Formula & Case & Functional & Remark & Result \\
\hline
amorphous In-Zn oxide (In:Zn = 1:5) & defect-free & LAK on r²SCAN geometries & such values missed their lab check, which had only other elements; a learned potential made the glass & site-averaged absolute QCC (C_Q) of In-115, mean across 6 quenched structures 181 MHz; lower end of the range of mean ¹¹⁵In C_Q magnitudes across 6 quenched samples 142 MHz; mean absolute C_Q(¹¹⁵In), max. of 6 quenched samples 208 MHz; 1σ of the mean absolute ¹¹⁵In C_Q over 6 quenched samples 23 MHz \\
a-In-Zn-O (cation ratio In:Zn = 5:1) & 60 In atoms, defect-free, quenched sample 5 & HSE06 on r²SCAN geometries & such values missed their lab check, which had only other elements; a learned potential made the glass & absolute indium-115 quadrupolar coupling C_Q averaged over all indium atoms 214 MHz; average absolute nuclear quadrupole coupling constant (C_Q) of ¹¹⁵In for the 26 sites with 5-fold oxygen coordination 226 MHz; average absolute nuclear quadrupole coupling constant (C_Q) of ¹¹⁵In for the 32 sites with 6-fold oxygen coordination 197 MHz \\
amorphous In-Ga-Zn oxide (In:Ga:Zn = 3:1:1) & 42 In atoms, defect-free, quenched sample 8 & HSE06 on r²SCAN geometries & such values missed their lab check, which had only other elements; a learned potential made the glass & absolute indium-115 quadrupolar coupling C_Q averaged over all indium atoms 203 MHz; average absolute nuclear quadrupole coupling constant (C_Q) of ¹¹⁵In for the 21 sites with 5-fold oxygen coordination 212 MHz; average absolute nuclear quadrupole coupling constant (C_Q) of ¹¹⁵In for the 19 sites with 6-fold oxygen coordination 200 MHz \\